r2SCAN, from the Fermi surface predicts that Al4 Ga1 Zn3 (R-3m) has a mean plasma frequency of 10.54 eV. r2SCAN, from the Fermi surface gives Br5 Cu2 In6 O5 (Pmmn) a mean plasma frequency of 2.62 eV. r2SCAN, from the Fermi surface gives In1 Ni2 Pa2 (P4/mbm) a mean plasma frequency of 2.70 eV. r2SCAN, from the Fermi surface gives Be2Si (Fm-3m) a mean plasma frequency of 3.18 eV. r2SCAN+rVV10, from the Fermi surface gives Po5Te4I (C2/m) a mean plasma frequency of 4.54 eV.